First-principles data

* polar orthorhombic (Pca21) Hf0.5Zr0.5O2 with Ti on 6.25% of the cation sites, (111) film at +2% biaxial strain, one quasi-random Hf15Zr15Ti2O64 cell, uniform polarization reversal with oxygen crossing the cation planes, through Pbcm: LDA (remark: the same calculation in r2SCAN+rVV10 missed its lab check; real films switch at far lower fields) intrinsic coercive field from the maximum slope of the switching path, forward 15.8 MV/cm, intrinsic switching field from the maximum slope of the energy path, backward 17.5 MV/cm
* polar orthorhombic (Pca21) Hf0.5Zr0.5O2, (001) film at 0% biaxial strain, one quasi-random Hf16Zr16O64 cell, uniform polarization reversal with the polar and spacer layers swapping roles: r2SCAN+rVV10 (remark: this method missed its lab check; real films switch at far lower fields) intrinsic coercive field from the maximum slope of the switching path, forward 14.8 MV/cm, intrinsic switching field from the maximum slope of the energy path, backward 14.8 MV/cm
* polar Pca2₁ HfO2 containing Er on 6.25% of cation sites together with compensating O-site vacancies on 1.56% of O sites, stress-free, one quasi-random Hf30Er2O63 cell, uniform polarization reversal with oxygen crossing the cation planes, through Pbcm: r²SCAN (remark: the same calculation in r2SCAN+rVV10 missed its lab check; real films switch at far lower fields) intrinsic coercive field from the maximum slope of the switching path, forward 19.4 MV/cm, intrinsic switching field from the maximum slope of the energy path, backward 19.1 MV/cm
* GaN (wurtzite), Li content 8.33% and Nb content 8.33% of cation sites, stress-free, one quasi-random Ga40Li4Nb4N48 cell, uniform polarization reversal through the layered hexagonal structure: r2SCAN+rVV10 (remark: this method missed its lab check; real films switch at far lower fields) intrinsic coercive field from the maximum slope of the switching path, forward 25.9 MV/cm, intrinsic switching field from the maximum slope of the energy path, backward 25.8 MV/cm